First-principles data

GaN(0001) with a mixed termination of 75% Ga–NH2 and 25% Ga–NH3, after Br replaces 8.6 × 10¹⁴ NH2 per cm² (1.05 nm² cell) was studied in r²SCAN+rVV10 (remark: a rebuilt layer, which a real surface needn't reach; from a provisional projection; the polar slab has an unscreened field), where its mean ICOHP in the starting surface of the gallium–nitrogen back bonds that remain intact, surface Ga subsequently bonded to 1 added Br equals -5.76 eV and its average Ga-N back-bond ICOHP after surface modification (unbroken bonds, surface Ga with 1 added Br) equals -5.63 eV.
Cl-adsorbed ZrN(100) (θ = 19.1 Cl/nm², initially adsorbate-free surface) (0.84 nm² cell) was studied in r²SCAN+rVV10 (remark: a rebuilt layer, which a real surface needn't reach; from a provisional projection; its electronic state is in doubt; the slab may be too thin), where its pre-modification ⟨ICOHP(Zr–N)⟩ over unbroken backbonds of outward-displaced surface Zr coordinated by 3 added Cl equals -3.43 eV and its average ICOHP of the intact Zr–N back bonds after modification for a lifted surface Zr atom bonded to 3 added Cl equals -4.94 eV.
β-Si3N4(10-10) terminated by 4.5 NH2 and 4.5 NH per nm², after substitution of 3.0 NH2 per nm² by Cl (1.32 nm² cell) was studied in r²SCAN+rVV10 (remark: from a provisional projection), where its mean ICOHP in the starting surface of the silicon–nitrogen back bonds that remain intact, surface Si subsequently bonded to 1 added Cl equals -8.15 eV and its average Si-N back-bond ICOHP after surface modification (unbroken bonds, surface Si with 1 added Cl) equals -8.19 eV.
Within r²SCAN+rVV10, cubic TaN(100), initially unterminated, after 10.4 N/nm² were exchanged for 2 O each (0.77 nm² cell) (remark: a rebuilt layer, which a real surface needn't reach; from a provisional projection; r2SCAN+rVV10's magnetism here may be an artefact; the slab may be too thin; the starting surface has a lower form) is found to have a mean ICOHP in the starting surface of the tantalum–nitrogen back bonds that remain intact, surface Ta subsequently bonded to 1 added O of -3.31 eV and an average Ta-N back-bond ICOHP after surface modification (unbroken bonds, surface Ta with 1 added O) of -3.53 eV.